| formula | symmetry | case | theory | calculated largest gap near EF [eV] | calculated HOMO-LUMO energy gap ΔEHL [eV] |
|---|---|---|---|---|---|
| intermetallic Cs2SrMgBi2 | P-4m2 | neutral Bi self-interstitial, 24-site supercell | DFT (PBEsol) | 0.332 | 0.000 |
| Cs2NaAsBr6 | Fm-3m | neutral Br-site vacancy, 30-site supercell | r2SCAN meta-GGA | 1.242 | 1.135 |